First-principles data

Calculations on CsBrCl2 (space group R-3m) with PBEsol yield a θ$_D$^el of 139.7 K.
With PBEsol, we obtain for Li$_2$PbGeCl$_6$ (space group No. 146) a θ$_D$^el of 175.5 K.
Calculations on CdCoNiPb (space group No. 216) with PBEsol yield a θ$_D$^el of 232.3 K.
Calculations on MgHfZn$_2$ (space group No. 225) with PBEsol yield a θ$_D$^el of 326.8 K.
Calculations on SnGe$_8$Si$_3$ (space group No. 25) with GFN1-xTB (tight binding) yield a θ$_D$^el of 309.3 K.
With PBEsol, we obtain for Ca$_3$BSbO$_3$ (space group No. 194) a θ$_D$^el of 445.1 K.
With HSE06, we obtain for Sc$_2$TiGa (space group No. 123) a θ$_D$^el of 417.8 K.
With PET-OMat-S (machine-learned potential), we obtain for PbZn3TeSSe2 (space group Cm) a θ$_D$^el of 184.7 K.
With PBEsol, we obtain for Mg2TiSnO6 (space group R3) a θ$_D$^el of 611.2 K.
Calculations on Ge$_7$C (space group No. 38) with PET-MAD-S 1.6 (machine-learned potential) yield a θ$_D$^el of 361.1 K.
Calculations on Ba$_3$SrZn$_2$Bi$_2$Sb$_2$ (space group No. 6) with PBEsol yield a θ$_D$^el of 151.4 K.
With PBEsol, we obtain for Y$_2$NiZn (space group No. 225) a θ$_D$^el of 294.4 K.
With HISS, we obtain for NaRhS2 (space group R-3m) a θ$_D$^el of 392.9 K.
Calculations on WGa$_2$ (space group No. 63) with HSE12s yield a θ$_D$^el of 424.4 K.
With HSE06, we obtain for Ba2SrZn (space group P4mm) a θ$_D$^el of 140.2 K.
Calculations on La4Ga3Si5 (space group Cm) with PBEsol yield a θ$_D$^el of 326.5 K.
With MACE-MPA-0 (machine-learned potential), we obtain for Al$_5$Sb$_3$As$_2$ (space group No. 8) a θ$_D$^el of 290.7 K.
With PBEsol, we obtain for SrPdAuAg (space group No. 119) a θ$_D$^el of 182.8 K.
With WC, we obtain for SrPbSe2 (space group P4/mmm) a θ$_D$^el of 221.2 K.
Calculations on AcAg$_2$BSe$_4$ (space group No. 23) with SevenNet-0 (machine-learned potential) yield a θ$_D$^el of 188.4 K.
Calculations on CuGe$_2$As$_3$ (space group No. 44) with PBEsol yield a θ$_D$^el of 306.4 K.
Calculations on Zn$_5$Se$_4$Te (space group No. 44) with PBEsol yield a θ$_D$^el of 262.0 K.
With PBEsol, we obtain for BeZn$_2$HgTe$_4$ (space group No. 111) a θ$_D$^el of 209.3 K.
Calculations on AgCu$_2$Sn (space group No. 99) with HSE06 yield a θ$_D$^el of 213.7 K.
With GAM, we obtain for Na$_3$HCl$_2$ (space group No. 164) a θ$_D$^el of 281.6 K.
With HSE06, we obtain for Ti2HfC3 (space group Immm) a θ$_D$^el of 741.6 K.
Calculations on TaWV$_2$C$_4$ (space group No. 10) with PBEsol yield a θ$_D$^el of 696.0 K.
With LDA, we obtain for Cd$_4$S$_3$Te (space group No. 8) a θ$_D$^el of 198.9 K.
Calculations on Pb3CdTe3S (space group Pmmm) with PBEsol yield a θ$_D$^el of 185.8 K.
With PBEsol, we obtain for AgCdAlSe$_3$ (space group No. 8) a θ$_D$^el of 201.3 K.
Calculations on LiRhS$_2$ (space group No. 164) with PBEsol yield a θ$_D$^el of 393.6 K.
With BEEF-vdW, we obtain for Al$_2$B$_2$P$_3$As (space group No. 156) a θ$_D$^el of 581.4 K.